DFT results

interstitial hydrogen near the GeO₂/Ge(110) heterointerface, 2.4 Å into the Ge from interface 2, bonded to 2 Ge at charge +1, bonded to 1 Ge at charge -1
functional: HSE06
remark: one site in one model; this method missed its lab check
effective correlation energy U (charge 0): -0.64 eV